Calculations on near-interfacial V_O in an amorphous HfO2/InGa3Zn2O8 bilayer, both layers amorphous (d = 4.4 Å from interface 1 into a-HfO2, local coordination 3 × Hf) with TASK (remark: one site in one model; one charge is only metastable; the defect moves or rebonds away from this site; a lower structure may be missing; the same calculation in HSE06 missed its lab check) yield a (+2/+1) charge transition level above the VBM of amorphous InGa3Zn2O8 of 5.67 eV and a (+2/0) charge transition level above the VBM of amorphous InGa3Zn2O8 of 4.67 eV.
Calculations on O vacancy with added S near the amorphous Al2O3/amorphous InGa3Zn2O8 interface (distance from interface 1 into the amorphous InGa3Zn2O8: 0.3 Å) with HSE (remark: one site in one model; one charge is only metastable; the glass itself may hold the carrier; includes a wider rearrangement of the stack; an unsure charge correction; this method missed its lab check) yield a (+4/+3) charge transition level above the VBM of amorphous InGa3Zn2O8 of 3.25 eV.